Simulation summary

Calculations on SnGeS2Se2 (space group #8) ((100) in-plane biaxial strain of +2%) with HSE06+D3 yield a unit-cell edge length a of 13.70 Å, a b-axis lattice constant of 3.685 Å, a unit-cell edge length c of 6.391 Å, a density of 4.794 g/cm3, an avg. NN distance rNN of 2.512 Å and a min. Ge–1NN distance of 2.448 Å.
With vdW-DF-cx, we obtain for cadmium diphosphide (space group #33) (at 4 gigapascals) a harmonic average of the effective mass of holes over crystal directions of 0.516 m_e.
With r2SCAN+SOC, we obtain for SrAgIn (space group #189) an electronic DOS in a window of about ±0.2 eV centered on the Fermi energy of 0.578 states/eV per atom.
With DFT (PBEsol), we obtain for MgCd2ZnTe4 (space group #25) a polycrystalline transverse sound velocity of 1.698 km/s and a θD from elastic constants of 178.2 K.
With rVV10, we obtain for C6H3Cl3 (space group C2/c) (-0.8% biaxial strain in the (001) plane) an atomic volume of 14.0 Å^3/atom.
Calculations on NiTa2Cl12 (space group P-1) (-3.6% uniaxial strain along [100], other dimensions held) with PBEsol+DMFT yield a largest persistent d-electron local moment in the paramagnet of 1.859 μB and a max. instantaneous d moment of 1.900 μB.
With RPA@r2SCAN, we obtain for sodium hydroselenide (space group #99) (remark: doubtful: it includes the strain energy of another functional's geometry) an energy difference ΔE with respect to the P4/nmm phase of 51.79 meV atom⁻¹.
Calculations on NiPdPb2O8 (space group #44) with DFT (r2SCAN) yield an atomic volume of 11.8 Å^3/atom.